Computed values

[rev-vdW-DF2] the reaction N2H4* + I* → NH2NH* + HI* on Mo(110) precovered with 5.3 I per nm², 1.12 nm² cell (remark: the barrier may be too high, as the path starts above the reactants' lowest state): TS N···H distance (bond cleavage) = 1.94 Å, d(H–I) at the transition state for the incipient bond = 1.68 Å, magnitude of the imaginary vibrational wavenumber at the saddle point, slab kept rigid = 249 1/cm, Q_ads^TS (Bader, net) = -0.52 e, zero-point energy correction to the forward activation energy = -0.19 eV
[rev-vdW-DF2] reaction NH3* + O* → NH2* + OH* on Mo/Si-terminated tetragonal MoSi2(110): TS N···H distance (bond cleavage) = 1.31 Å, d(H–O) at the transition state for the incipient bond = 1.19 Å, magnitude of the imaginary vibrational wavenumber at the saddle point, slab kept rigid = 804 1/cm, Q_ads^TS (Bader, net) = -1.50 e, zero-point energy correction to the forward activation energy = -0.11 eV
[rev-vdW-DF2] decomposition of surface-bound NH2N to surface-bound NHN and hydrogen adatom on Pt(111): TS N···H distance (bond cleavage) = 1.51 Å, magnitude of the imaginary vibrational wavenumber at the saddle point, slab kept rigid = 559 1/cm, Q_ads^TS (Bader, net) = 0.07 e, zero-point energy correction to the forward activation energy = -0.20 eV